La₂LuAlO₆ in C2/m, no. 12, +0.8% strain applied along the [001] axis by r2SCAN -> longest distance from O to its first shell of neighbours 2.389 Å, mean transverse strain -0.256 %
TaMoPt2 in Pmm2, on the lattice of WMoPt2 by PBEsol+SOC -> density of states within about 0.2 eV of the Fermi level 0.465 states/eV per atom, mean Fermi velocity 5.040 10⁵ m/s
ordered Hf₀.₅Zr₀.₅GeO₄ in P4̄m2, no. 115, at the lattice parameters of HfZrTi₂O₈ by HSEsol -> theoretical band gap 4.45 eV
Ge4S2SeTe in Cm by r2SCAN (remark: doubtful: it includes the strain energy of another functional's geometry) -> formation energy -0.16 eV per atom
c-In₂O₃, (001) biaxial strain, ε∥ = -3%, ε⊥ = 0 by r2SCAN -> energy relative to the unstrained cell 30.74 meV/atom, mean in-plane stress, positive in tension -12.87 GPa
orthorhombic HgO, [001]–[100] shear strain: +1.5% by r2SCAN+D3(BJ) -> theoretical smallest direct gap 1.818 eV
TaWC in P3m1, no. 156 by PBEsol -> volume 12.9 Å³ per atom
HfZrNbN₃ in P3m1, no. 156 by PBE -> volume 11.5 Å³ per atom
SnZnO₂ in P2₁/m, no. 11 by MACE-MPA-0+D3(BJ) (machine-learned potential) (remark: without LO-TO splitting) -> highest zone-center phonon 545 cm⁻¹
ScSbSTe₂ in R3m, no. 160, at the lattice parameters of InSbSTe₂ by PBE+D3(BJ) -> theoretical band gap 0.92 eV
Tl3SbO3 in R3m by MACE-MPA-0 (machine-learned potential) -> lowest optical phonon at the zone centre (negative if imaginary) -59.64 cm⁻¹
hexagonal FeTe, +0.5% strain applied along the [0001] axis by PBEsol -> mean transverse strain -0.169 %